Calculated properties

formula	space group	case	theory	remark	volume change per Be atom (from the pure host) [Å³]
Cu	Fm-3m	ordered alloy formed by replacing 1 out of every 16 Cu atoms with Be, Cu15Be (charge state 0, space group Im-3m)	r2SCAN meta-GGA	good to about 1 Å³	-2.9